Calculated properties

vdW-DF-C09 gives the (101) surface of Hf₅SnSb₂ (I4/mcm) (7.5 Å film) a work function φ of 3.67 eV.